First-principles data

ruthenium in P63/mmc, hexagonal, selenium on the ruthenium sublattice at the γus configuration for (10-10) slip by 1/3[-12-10] by PBEsol on r2SCAN geometries (remark: not checked against measurements) => ΔE_seg (site adjacent to the fault plane, nearest position, negative = segregation favored) -0.979 eV
silicon carbide in P63mc, hexagonal, vanadium occupying the silicon site at a single Shockley fault with (3,1) stacking on the (0001) plane, 4H, Zhdanov sequence towards the Si face, q = +1 by PBEsol on rescaled r2SCAN geometries (VASP) (remark: not checked against measurements; uncertain by about 0.005 eV from the potential step across the fault) => energy change on moving the guest from a bulk cubic site on its lower-energy side of the polar fault to the site nearest the fault plane (negative if bound) 0.021 eV, energy change on moving the guest from a bulk cubic site on its lower-energy side of the polar fault to the lowest-energy site near the fault (negative if bound) 0.004 eV